Q: What does MACE-MPA-0 (machine-learned potential) give for a neutral native O interstitial (Oᵢ) in rutile tin dioxide (biaxially strained by +3% in the (001) plane, supercell of 24 atoms, oxygen-rich)?
A: The E_form is 2.15 eV.

Q: What does PBE give for a neutral N monovacancy (VN) (site 3 of 4) in GeSi₂N₄ in #9 (28-atom supercell, referenced to the pure elements)?
A: The E_form is 3.93 eV.

Task: estimate the LDA result for a neutral S monovacancy (VS) in Ti₂SO in #44 (32-atom supercell, referenced to the pure elements) (remark: doubtful: it includes the strain energy of another functional's geometry).
Answer: E_form 4.49 eV

Q: What does PBE give for a neutral S-on-P antisite (site 2 of 2) in SnPS3 in Pc (40-atom cell, from the pure elements)?
A: The E_form is 2.74 eV.

Q: What does PBEsol give for a neutral Al antisite on the P site (AlP) in InAlPSb in #156 (36-atom supercell, referenced to the pure elements)?
A: The E_form is 2.58 eV.

Q: What does r²SCAN+D3(BJ)-ATM give for neutral Cu in an interstitial position (Cuᵢ) in thorium oxysulfide in #129 (24-atom supercell, referenced to the pure elements)?
A: The E_form is 2.23 eV.

Q: What does SCAN give for a neutral Ge monovacancy (VGe) (site 3 of 4) in ordered Si₀.₃₇₅Ge₀.₆₂₅ in #25 (biaxially strained by +0.75% in the (100) plane ({110} in cubic notation), cell of 32 atoms, germanium-rich conditions) (remark: doubtful: it includes the strain energy of another functional's geometry)?
A: The E_form is 3.72 eV.

Task: estimate the PBE result for a neutral Sb monovacancy (VSb) (next to 6 Au and 3 Cu) in AuCuSb in #25 (24-atom supercell, referenced to the pure elements) (remark: doubtful: it includes the strain energy of another functional's geometry).
Answer: E_form 0.48 eV

Task: estimate the PET-MAD-S 1.6 (machine-learned potential) result for a neutral As antisite on the Sb site (AsSb) in InGaAsSb in #160 (28-atom supercell, referenced to the pure elements).
Answer: E_form -0.50 eV

Task: estimate the LDA result for a neutral Cr monovacancy (VCr) in O3-sodium chromite in #166 (28-atom supercell, referenced to the pure elements) (remark: not the ground state; doubtful: it includes the strain energy of another functional's geometry).
Answer: E_form 2.91 eV

Q: What does LDA give for a neutral Sn monovacancy (VSn) in GeSiCSn in #156 (36-atom supercell, referenced to the pure elements)?
A: The E_form is 3.52 eV.

Q: What does PET-OMat-S+D3(BJ) (machine-learned potential) give for a neutral W monovacancy (VW) (next to 6 Se) in WSSe in #187 (24-atom supercell, referenced to the pure elements)?
A: The E_form is 4.42 eV.